Calculated properties

amorphous GeS$_2$ network, one CO molecule | PBE0-D3(BJ) on r2SCAN+rVV10 geometries (remark: not checked against measurements; a learned potential made the glass; in some cells the barrier is only a lower bound for its path, or one of the path's saddles is unconfirmed, so the barrier may be too low) | energy barrier for permeation from the gas phase to the highest saddle point on the most favourable path through the glass, median across 5 simulation cells: 0.45 eV | activation energy for diffusion, from the most stable site to the top of the easiest path through the glass (median of 5 cells): 0.73 eV
m-hafnium(IV) oxide, complex of Nb substituting for Hf and N in an interstitial position, charge -1, spin 1/2, about C1 symmetry, nucleus: O with 3 Hf at 2.14 to 2.24 Å and 1 Nb at 2.23 Å, 2.23 Å from the atom with the most spin | r2SCAN on HSE06 geometries (remark: this charge is never the stable one; in a test radical the isotropic part was over 25% off the all-electron value) | ¹⁷O Fermi contact term: -4.30 MHz | axial component of the ¹⁷O hyperfine tensor, (A∥ − A$_{iso}$)/2: -4.23 MHz